Calculations on an O atom (bonded to 1 In and 2 Ga; 2.93 Å from the defect) at an O vacancy (charge +2; the missing O was bonded to 1 Ga and 3 Zn; nearest metals Zn at 2.2 Å, Zn at 2.3 Å, Zn at 2.3 Å, Ga at 2.7 Å and Zn at 3.2 Å) in amorphous In-Ga-Zn-O (In:Ga:Zn = 1:1:2) with HSE06 on r2SCAN geometries (remark: such values missed their lab check; a learned potential made the glass) yield an oxygen-17 quadrupolar coupling C_Q of 5.39 MHz.

Calculations on an O atom (bonded to 2 In and 1 Ga at 1.84 to 2.13 Å) in amorphous In-Ga-Zn oxide (In:Ga:Zn = 2:3:1) (defect-free, quenched sample 8) with LAK on r2SCAN geometries (remark: such values missed their lab check; a learned potential made the glass) yield an oxygen-17 quadrupolar coupling C_Q of 5.80 MHz.